First-principles data

| compound | symmetry | case | functional | remark | surface energy [J/m^2] |
|---|---|---|---|---|---|
| cubic La₃O₁₂Sc₅ | Ia3̄d, no. 230 | (100) surface | DFT-r2SCAN | may be polar | 1.54 |
| monoclinic Cu₃KSb₂ | C2/m, no. 12 | (001) surface | DFT-r2SCAN | - | 0.34 |
| Nb5Ga13 | Cmmm | (110) surface | DFT-r2SCAN | - | 1.78 |
| tetragonal BaLaO | P4/nmm, no. 129 | (102) surface | r²SCAN+rVV10 | - | 0.52 |
| monoclinic Cd₃O₆U | P2₁/c, no. 14 | (111) surface | DFT-r2SCAN | - | 0.95 |
| tetragonal GeHfZn₂ | P4/mmm, no. 123 | (112) surface | DFT-r2SCAN | - | 1.20 |
| hexagonal Ge₃NiSr₂ | P6/mmm, no. 191 | (202̄1) surface, non-spin-polarized | DFT-r2SCAN | - | 0.84 |
| orthorhombic IrThY₂ | Pnma, no. 62 | (010) surface | DFT-r2SCAN | - | 1.04 |